Calculations on H_i in low-density a-InGaZnO₄ (ρ = 5.53 g/cm³) (sample mean, E_F at the conduction-band edge, referenced to ½H₂) with HSE06 (remark: a learned potential made the glass; not checked against measurements) yield a defect formation energy at the lowest-energy site, q = +1 of -1.01 eV and a lowest formation energy over sites at charge -1, considering only hydride configurations at -1 of 0.45 eV.
With r²SCAN, we obtain for oxygen vacancy in amorphous indium–zinc oxide (In:Zn atomic ratio 5:1) (N = 174 atoms, sample 5, E_F − E_CBM = 0, with respect to ½O₂) (remark: a learned potential made the glass; not checked against measurements; the neutral vacancy may ionise in a larger cell) a defect formation energy at the lowest-energy site, q = 0 of 2.37 eV.
Calculations on hydrogen interstitial (H_i) in a-In-Ga-Zn-O with In:Ga:Zn = 1:1:4 (N = 156 atoms, sample 3, E_F − E_CBM = 0, with respect to ½H₂) with r²SCAN (remark: a learned potential made the glass; not checked against measurements) yield a defect formation energy at the lowest-energy site, q = +1 of -1.14 eV and a lowest formation energy over sites at charge -1, considering only hydride configurations at -1 of 0.85 eV.
With HISS, we obtain for V_O in a-In-Ga-Zn-O (In:Ga:Zn = 1:3:2) (N = 168 atoms, sample 2, E_F − E_CBM = 0, with respect to ½O₂) (remark: a learned potential made the glass; not checked against measurements; corrected for the glass's own relaxation) a defect formation energy at the lowest-energy site, q = +2 of 3.57 eV.